Computed values

When osbornite (TiN) is calculated with AM05, the bulk modulus B_0 is 304 GPa. Experimentally, it has a bulk modulus of 288 GPa (rock salt (B1)).

We ran SevenNet-l3i5 (machine-learned potential) on PbSn4Se5 (I4/mmm, tetragonal) and found that its lowest optical phonon frequency at Γ (imaginary shown as negative) is -48.23 cm⁻¹.

When a sheet of MoSnS4 is calculated with HSE06, the calculated bandgap energy is 0.00 eV.

When CoCuAl2 (P4/mmm, tetragonal) (under 4 GPa pressure) is calculated with SevenNet-l3i5 (machine-learned potential) (remark: doubtful: it relaxed to a cell whose proportions differ from the given one's by over 8%; without LO-TO splitting), the highest phonon wavenumber at q = 0 (without LO–TO splitting) is 339 cm⁻¹.

We ran PBEsol on GaAlPSb (R3m) (-2.25% biaxial strain in the (0001) plane, other dimensions held) and found that its mean nearest-neighbor separation is 2.415 Å, its shortest Ga nearest-neighbour distance is 2.417 Å and its maximum distance from Ga to its first-shell neighbors is 2.609 Å.

When ZrCu2Au (Fm-3m) is calculated with MACE-MPA-0 (machine-learned potential), the formation enthalpy is -0.27 eV/atom.

We ran PBEsol on NbVC2 (P4/mmm) and found that its volume is 10.0 Å^3/atom.

When TiO2 (P21/c, monoclinic) (fixed HfO2 cell) is calculated with PBE, the mean nearest-neighbor separation is 1.859 Å and the average Ti-site bond length (7 nearest neighbors) is 2.189 Å.

We ran PBE on ZrWSi4 (C2/m, monoclinic) and found that its mean density of states in a window of roughly ±0.2 eV centred on E_F is 0.311 states/eV per atom.

We ran PBEsol on WTi3O8 (Cm, monoclinic) and found that its formation enthalpy is -2.97 eV/atom.

We ran PBE on MnFe2CoNi8 (C2/m, monoclinic) (+1% uniaxial deformation along [100]) and found that its magnetic moment per atom is 1.27 μB/atom.

When LiAuO (I4/mmm, tetragonal) is calculated with PBE, the formation enthalpy is -0.99 eV/atom.

When Ti2NbVN4 (C2/m, monoclinic) (under biaxial strain of +1.2% in the (001) plane) is calculated with PET-MAD-S 1.6 (machine-learned potential), the ΔE vs. the undeformed cell is 4.443 meV per atom and the mean in-plane stress (negative in compression) is 5.963 GPa.

When HfB2 (P6/mmm) (on the lattice of NbB2) is calculated with TPSS, the mean density of states in a window of roughly ±0.2 eV centred on E_F is 0.092 states/eV per atom.

We ran LDA on rock-salt VO (Fm-3m, cubic) (under biaxial strain of +1.5% in the (110) plane) and found that its mean density of states in a window of roughly ±0.4 eV centred on E_F is 0.825 states/eV per atom and its maximum site-projected spin moment is 1.402 μB.

When W2CrN3 (P-6m2, hexagonal) is calculated with PBE (remark: not the ground state), the ρ is 12.93 g/cm3, the mean nearest-neighbor separation is 2.145 Å, the a is 2.861 Å, the lattice constant c is 8.367 Å and the average Cr-site bond length (6 nearest neighbors) is 2.161 Å.